[rev-vdW-DF2] ZnGeS2 (space group P3m1): ΔH_f = -0.58 eV per atom
[PBEsol] RhCo7 (space group Fm-3m): DOS within ~0.2 eV of E_F = 1.264 states/eV per atom, degree of spin polarisation around E_F = -56.08 %, VRH shear modulus G = 116.7 GPa, Young's modulus (Voigt–Reuss–Hill average) = 300.5 GPa, second-order elastic constant C11 = 329.5 GPa, second-order elastic constant C12 = 189.0 GPa
[r2SCAN] Cs2GeCl5I (space group I4mm), +1.5% biaxial strain in the (110) plane, other dimensions held: average nearest-neighbor distance = 2.686 Å, shortest Cl–X distance (X in the first shell) = 2.293 Å, longest Cl bond length in the first coordination shell = 2.336 Å
[PBEsol] Ti4AuAg (space group P4/mmm): atomic volume = 16.6 A^3/atom
[PBEsol] Ba2Ag5LaSe5S (space group Cm), ε_biax = +1% in the (010) plane (remark: doubtful): static k value = 16.0
[LDA] LaGaAl (space group P-6m2): incompressibility = 73 GPa
[HSE06] IrIn2 (space group C2/m), +4.5% (001) biaxial strain, out-of-plane dimension fixed: DOS within ~0.2 eV of E_F = 0.382 states/eV per atom, strain energy per atom = 54.15 meV per atom, avg. in-plane stress (+ = tension) = 8.285 GPa
[r2SCAN+rVV10] RuPtGa2 (space group P4/mmm): DOS within ~0.2 eV of E_F = 0.250 states/eV per atom, average v_F = 6.084 10⁵ m/s
[PET-MAD-S 1.6 (machine-learned potential)] Al3B2NP4 (space group R3m): ΔH_f = -0.48 eV per atom
[OFR2] Ta2CN (space group Cmc21): DOS within ~0.2 eV of E_F = 0.527 states/eV per atom
[r2SCAN-L] InGa3Al3P7 (space group R3m): theoretical E_g = 1.37 eV
[r2SCAN] MgZn3Se4 (space group P-43m): crystal density = 4.721 g/cm^3, average nearest-neighbor distance = 2.474 Å, lattice parameter a = 5.735 Å, ⟨d⟩ from the Mg site to its 4 NNs = 2.543 Å